At the r2SCAN meta-GGA level, K$_2$Ag$_2$PuS$_4$ in C2/m, #12 shows a largest on-site spin moment (sphere-integrated) of 4.17 Bohr magnetons.
According to r2SCAN+U, RbCuCl$_3$ in C2/c, #15 has a largest on-site spin moment (sphere-integrated) of 0.59 Bohr magnetons and a ΔE (lowest non-altermagnetic order minus lowest altermagnetic order) of -6.1 meV per magnetic atom.
At the r2SCAN+U+rVV10 level, Fe(BF$_4$)$_2$ in C2/m, #12 shows a largest on-site spin moment (sphere-integrated) of 3.49 Bohr magnetons.
According to r2SCAN+U, CuSn(SO$_4$)$_2$ in P-1, #2 has a largest on-site spin moment (sphere-integrated) of 0.78 Bohr magnetons.
At the r2SCAN meta-GGA level, Na3HfV2S6 in C2/m shows a largest on-site spin moment (sphere-integrated) of 2.03 Bohr magnetons.
At the r2SCAN+U level, AgNi(CO3)2 in C2/c shows a largest on-site spin moment (sphere-integrated) of 1.74 Bohr magnetons.
At the r2SCAN meta-GGA level, BaMnN2 in Cmce shows a largest on-site spin moment (sphere-integrated) of 1.93 Bohr magnetons and a ΔE (lowest non-altermagnetic order minus lowest altermagnetic order) of -171 meV per magnetic atom.
According to r2SCAN+U+rVV10, TiOCl in Pmmn has a largest on-site spin moment (sphere-integrated) of 0.68 Bohr magnetons.
At the r2SCAN+U level, BaCuAs$_2$O$_7$ in P2$_1$/c, #14 shows a largest on-site spin moment (sphere-integrated) of 0.73 Bohr magnetons and a ΔE (lowest non-altermagnetic order minus lowest altermagnetic order) of -0.4 meV per magnetic atom.
At the r2SCAN meta-GGA level, SrFe2AsN in Cmcm shows a largest on-site spin moment (sphere-integrated) of 2.61 Bohr magnetons and a ΔE (lowest non-altermagnetic order minus lowest altermagnetic order) of -182 meV per magnetic atom.
According to r2SCAN meta-GGA, Ti$_5$NbSn$_2$ in I4/mmm, #139 has a largest on-site spin moment (sphere-integrated) of 0.89 Bohr magnetons.
According to r2SCAN+U, CdCo3P8O24 in C2 has a largest on-site spin moment (sphere-integrated) of 2.65 Bohr magnetons.